According to PET-OMat-S (machine-learned potential), a neutral vacant indium site (site 2 of 2) in In₂Ga₅As₇ [No. 1] (28-atom supercell, referenced to the pure elements) has a formation energy E_f of 2.76 eV.
According to LDA, a neutral indium antisite on the yttrium site (site 1 of 2) in Y₂InGaAl₂N₆ [No. 1] (36-atom supercell, referenced to the pure elements) (remark: doubtful: it includes the strain energy of another functional's geometry) has a formation energy E_f of 3.37 eV.